Q: What does DFT-LDA give for FeCoPt2 (I4/mmm) (remark: doubtful: it includes the strain energy of another functional's geometry)?
A: The E_f is -0.1 eV per atom.

Q: What does r2SCAN meta-GGA give for Ba₂Ru₇O₁₈ (P-1)?
A: The E_f is -1.5 eV per atom.

Q: What does MACE-MPA-0 (machine-learned potential) give for Cs₄Pd₂Te₃Se (Pm)?
A: The E_f is -0.8 eV per atom.

Task: estimate the r2SCAN meta-GGA result for Zr₅SeS₃ (Cm).
Answer: E_f -1.4 eV per atom